DFT results

r2SCAN+rVV10 run on GaAlSi2As2 [P63mc] finished: largest principal effective mass of holes = 0.67 mₑ, vertical energy spacing from the valence band edge to the next band below = 0.00 eV, minimum splitting between the top two valence bands near the VBM = 0.00 eV, absolute VBM offset between spin channels = 0.00 eV